Simulation summary

Crystal; Space group; System; Method; Remark; Result
CoNiP; F-43m; -; DFT-r2SCAN; -; "color coordinate a* 1; yellowness (b*) 8"
CsV2Br8; #2; -; DFT-HSE06; -; maximum magnitude of the atomic-sphere moment μ(V) 1.78 Bohr magnetons
LiLaGe2; Pnma; holes; r2SCAN with spin–orbit coupling; The undoped crystal's own electrons and holes change the coefficient by 10 μV/K or more up to 10²¹ per cm³ at 300 K, up to 10²¹ at 600 K and up to 10²¹ at 900 K, and the second set's often at heavier doping and lower temperature too. Those values, of which some even have their sign reversed, hang on the overlap, and on giving electrons and holes the same relaxation time. r2SCAN can close a real gap. HSE06 gives these bands no gap; Seebeck coefficient at 600 K and a carrier concentration of 1e+21 cm⁻³ 2 μV/K
Ni8Ru; #139; -; r2SCAN with spin–orbit coupling; -; "magneto-crystalline anisotropy energy density K_MCA 0.34 MJ/m³; magnetocrystalline anisotropy energy 0.023 meV per magnetic atom; magnetocrystalline anisotropy field μ₀H_A 0.93 T; hardness parameter κ 0.71; theoretical (BH)_max 171 kJ/m³"